Simulation summary

thallium protactinium selenide (TlPaSe3) (R-3)
functional: r2SCAN+rVV10
E_f: -1.20 eV per atom

Ca4InSi3 (Pmm2)
functional: r²SCAN
E_f: -0.57 eV per atom

terbium rhodium germanide (TbRh2Ge2) (I4/mmm)
functional: r²SCAN
E_f: -0.97 eV per atom

cesium tantalum iodide (CsTaI6) (C2/c)
functional: r2SCAN+rVV10
E_f: -0.88 eV per atom

Ba8Sb4OF2 (I4/mmm)
functional: r2SCAN+rVV10
E_f: -2.13 eV per atom

Li2CeAmMo4O16 (P-4)
functional: r2SCAN+U
E_f: -2.44 eV per atom

Cu15Al4Ge (P4/mmm)
functional: r²SCAN
E_f: -0.14 eV per atom

Cu12Sb3AsS16 (Amm2)
functional: r²SCAN
E_f: -0.30 eV per atom

Rb2(N3)Br (P4/mbm)
functional: r2SCAN+rVV10
E_f: -0.83 eV per atom

LaCuAgIn intermetallic (F-43m)
functional: r²SCAN
E_f: -0.33 eV per atom

Sc2RuAu intermetallic (Fm-3m)
functional: r²SCAN
E_f: -0.71 eV per atom

MgIn intermetallic (R-3m)
functional: r²SCAN
E_f: -0.12 eV per atom

VRh4Pt3 (I4/mmm)
functional: r²SCAN
E_f: -0.30 eV per atom

silver manganese iodide (AgMnI4) (I-4)
functional: r2SCAN+U+rVV10
E_f: -0.41 eV per atom

Tm6CoBi2 (P-62m)
functional: r2SCAN+rVV10
E_f: -0.56 eV per atom

magnesium iron fluoride (MgFeF5) (P2_1/c)
functional: r2SCAN+U
E_f: -3.10 eV per atom

YMg2Ga6 intermetallic (P6/mmm)
functional: r²SCAN
E_f: -0.27 eV per atom

sodium nickel bromide (Na2NiBr4) (Cmmm)
functional: r2SCAN+U+rVV10
E_f: -1.27 eV per atom

cesium rubidium aluminum arsenide (CsRb2AlAs2) (Ibam)
functional: r2SCAN+rVV10
E_f: -0.63 eV per atom

Cu2Ag5Au4 intermetallic (P2/m)
functional: r²SCAN
E_f: -0.03 eV per atom

cesium lithium plutonium chloride (Cs2LiPuCl6) (Fm-3m)
functional: r2SCAN+rVV10
E_f: -2.42 eV per atom

actinium iron plutonium oxide (AcFePuO6) (P312)
functional: r2SCAN+U
E_f: -2.77 eV per atom

strontium manganese niobium oxide (Sr3MnNb2O9) (P-3m1)
functional: r2SCAN+U
E_f: -3.13 eV per atom

La2Ni3CuSn4 intermetallic (P-4m2)
functional: r²SCAN
E_f: -0.57 eV per atom

La2PdZn5 intermetallic (Cmcm)
functional: r²SCAN
E_f: -0.47 eV per atom

cesium chromium fluoride (CsCrF3) (I4/mcm)
functional: r2SCAN+U
E_f: -2.87 eV per atom

K2PtTe3O12 (R-3m)
functional: r²SCAN
E_f: -1.22 eV per atom

Ba2InN (Cmcm)
functional: r2SCAN+rVV10
E_f: -0.59 eV per atom

RuIr5Ga6 intermetallic (Immm)
functional: r²SCAN
E_f: -0.47 eV per atom

BaSr2Ca6 intermetallic (P4_2/mnm)
functional: r²SCAN
E_f: 0.03 eV per atom

RbKVSe2S (C2/m)
functional: r2SCAN+rVV10
E_f: -1.30 eV per atom

CaAgIn6 intermetallic (P4/mmm)
functional: r²SCAN
E_f: -0.20 eV per atom